Computed values

Compound & Symmetry & Functional & Directional harmonic mean hole mass ⟨1/m$_{h}$*⟩⁻¹ [m_0] \\
\hline
Cs$_{3}$BiSbBr$_{9}$ & P3m1 & PBEsol & 1.050 \\